Computed values

At the r2SCAN level, ScCu2Ga3 in P6/mmm shows a volume of 15.3 A^3/atom.

At the r2SCAN level, Rh2Ca2H5 in P4/mmm, No. 123 shows a crystal density of 5.19 g cm⁻³, an E_compound − E_competing phases of 8 meV per atom, a cohesive energy per atom of 3.61 eV atom⁻¹ and a DOS(E_F) of 0.20 per eV per atom.

At the r2SCAN+rVV10 level, AlOsNaH6 in P312, No. 149 shows a crystal density of 4.64 g cm⁻³, an E_compound − E_competing phases of -4 meV per atom and a cohesive energy per atom of 3.30 eV atom⁻¹.

According to rev-vdW-DF2, CaNaAs in P4/nmm, No. 129 has a crystal density of 3.14 g cm⁻³.

According to r2SCAN+rVV10, IF3 in Cmcm has a crystal density of 4.54 g cm⁻³, an E_compound − E_competing phases of 107 meV per atom and a cohesive energy per atom of 2.48 eV atom⁻¹.

At the r2SCAN with spin-orbit coupling level, ordered CdI0.5Br0.5 in P3m1, No. 156 shows a valence-band-edge spin splitting calculated with r²SCAN of 19 meV, a valence-band-edge Rashba constant calculated with r²SCAN of 0.13 eV Å, a fraction of the valence-band-edge spin texture along a single axis (r2SCAN) of 50 %, a r2SCAN overall share of valence-band-edge spins along a single axis of 50 % and a r²SCAN spin-splitting energy ΔE at the CBM of 3 meV.

At the PBE level, CsMg4Bi3 in P4/mmm shows a crystal density of 5.13 g cm⁻³, an E_compound − E_competing phases of -56 meV per atom and a cohesive energy per atom of 2.17 eV atom⁻¹.

According to r2SCAN, ThBiN in P4/nmm, No. 129 has a crystal density of 10.40 g cm⁻³, an E_compound − E_competing phases of 42 meV per atom, a cohesive energy per atom of 5.73 eV atom⁻¹ and a DOS(E_F) of 0.16 per eV per atom.

At the r2SCAN, for the best-conducting or the mean polarisation level, AuRa3 in Immm, No. 71 (wavelength: 633, thickness: 10) shows a lowest plasmon energy ħω_p (highest-conductivity or averaged polarization) of 4.04 eV.

At the r2SCAN level, LiBr(ClO2) in C2/m shows a clamped-ion dielectric permittivity ε(∞) of 2.86.

At the r2SCAN+D4 level, Bi2YO3Cl3 in C2/m, No. 12 (remark: without LO-TO splitting) shows a highest optical phonon frequency at Γ of 546 1/cm.

According to r2SCAN, InScRb2O4 in P-3m1, No. 164 has a magnetic moment of 0.00 μB per atom.

According to r2SCAN, from the Fermi surface, Hg2Rb in Imma, No. 74 has an average unscreened plasma frequency of 3.47 eV.

According to r2SCAN, AgAcO2 in P63/mmc, No. 194 has a volume of 21.2 A^3/atom.

According to PBEsol, Al5RuTh3 in P-62m, No. 189 has a volume of 21.5 A^3/atom.

According to r2SCAN, ZnK4P2 in R-3m, No. 166 has an E_form of -0.53 eV atom⁻¹.

According to r2SCAN+U, spinel mercury chromite has an E_form of -1.82 eV atom⁻¹.

At the r2SCAN, of the electrons alone, at long wavelengths level, calcium tetrafluoroborate (Ca(BF4)2) in I4/m, No. 87 shows a Δn of 0.001 and an optical index n of 1.321. As measured, Ca(BF4)2 (Pbca) has a size of the birefringence of 0.002 (single crystal, at 589 nm) and a refractive index of 1.36 (single crystal, at 589 nm, middle principal value).

According to HSE06, BaBF5 in P3, No. 143 has a computed energy gap of 9.26 eV.

According to r2SCAN with spin-orbit coupling, RhLa2As in R-3m, No. 166 has an E_inv (r2SCAN, negative for inverted bands) of 0.18 eV.

According to rev-vdW-DF2, Ge4Te2SeS in Cm, No. 8 has a magnetic moment of 0.00 μB per atom.

At the HSE06 level, Ca2SnCl6 in P-31m shows a computed energy gap of 4.47 eV.

According to r2SCAN+D4, ordered ZrTe2.5S0.5 in Pm, No. 6 has an E_form of -0.90 eV atom⁻¹.

According to r2SCAN+rVV10, ZnCs3H5 in I4/mcm, No. 140 has an E_form of -0.35 eV atom⁻¹.

According to PBEsol, with HSE06's band energies, SmLiSe2 in R-3m, No. 166 (carriers: both) has a magnitude of the thermoelectric power α for hole doping of 10¹⁸ cm⁻³ within that model of 470 uV/K, a ρ_acoustic/ρ_total for holes, to the nearest 5% of 5 %, a hole DOS effective mass from the HSE06 band structure of 1.23 m0 and a μ_amb of 38 cm2/V·s.

According to r2SCAN, Cu3NiO6H6Cl2 in R-3m, No. 166 (remark: the magnetic order is undecided) has a magnetic moment of 0.28 μB per atom.

According to r2SCAN, from the optical spectrum, LuSeS2 in Cmcm, No. 63 has a plasma frequency of the Drude term of 7.01 eV.

According to r2SCAN, BeCuP in P4/nmm, No. 129 has a crystal density of 4.68 g cm⁻³, an E_compound − E_competing phases of 181 meV per atom, a cohesive energy per atom of 3.75 eV atom⁻¹ and a DOS(E_F) of 0.11 per eV per atom.

At the r2SCAN level, Ag5CaP in I4/mmm, No. 139 shows a magnetic moment of 0.00 μB per atom.

At the Boltzmann equation in PET-MAD, on a structure that the potential relaxed and DFT didn't level, Ca2Ni3O8 in C2/m (temperature: 300) shows a mean lattice thermal conductivity κ_L at 300 K (BTE, machine learning potential) of 15.18 W/m-K, a largest eigenvalue of the κ_l tensor at 300 K (MLIP + BTE) of 18.05 W/m-K, a lowest principal lattice thermal conductivity (LTC) at 300 K from a phonon BTE calculation with a machine learning potential (MLP) of 11.36 W/m-K, a κ_L,max/κ_L,min at 300 K (MLIP, BTE) of 1.59, a direction-averaged LTC in the isotopically pure limit at 300 K (MLP-based phonon BTE) of 15.46 W/m-K and an avg. phonon linewidth/frequency (300 K, BTE, ML potential) of 0.8 %.

According to r2SCAN, Suzuki phase MgLi6Br8 (remark: without LO-TO splitting) has a highest optical phonon frequency at Γ of 356 1/cm.

According to Boltzmann equation in PET-MAD (on a structure that the potential relaxed and DFT didn't), RbLuO2 in P63/mmc (temperature: 300) has a MFP below which phonons contribute 50% of κ_lat at 300 K (ML potential, BTE) of 23.6 nm.